crystal & symmetry & system & method & result \\
\hline
4H-SiC & - & oxygen in an interstitial position paired with antisite carbon on the silicon sublattice ($\mathrm{O_{i}}$–$\mathrm{C_{Si}}$), 4H polytype, charge 0, C1 symmetry, local vibrational mode: the 6th highest of 6, in a phonon gap & r²SCAN & share of the mode's kinetic energy (on a C 1.70 Å from the defect's C) 0.29; share of the mode's kinetic energy (on a C 1.69 Å from the defect's C) 0.19; share of the mode's kinetic energy (on the defect's C) 0.09; share of the mode's kinetic energy (on a C 1.64 Å from the defect's C) 0.04; share of the mode's kinetic energy (on a C 1.41 Å from the defect's O) 0.02; share of the mode's kinetic energy (on a Si 1.61 Å from the defect's O) 0.02 \\
diamond cubic Si & Fd$\bar{3}$m & carbon in an interstitial position paired with a tellurium substitutional ($\mathrm{C_{i}}$–$\mathrm{Te_{Si}}$), charge +2, C1 symmetry, local vibrational mode: the 3rd highest of 5, mostly of atoms other than the defect's C & r²SCAN & share of the mode's kinetic energy (on a Si 1.95 Å from the defect's C) 0.31; share of the mode's kinetic energy (on a Si 1.91 Å from the defect's C) 0.28; share of the mode's kinetic energy (on a nearby Si, the higher in share of 2 such) 0.10; share of the mode's kinetic energy (on a nearby Si, the lower in share of 2 such) 0.08; share of the mode's kinetic energy (on the defect's C) 0.07; share of the mode's kinetic energy (on a Si 1.93 Å from the defect's C) 0.07 \\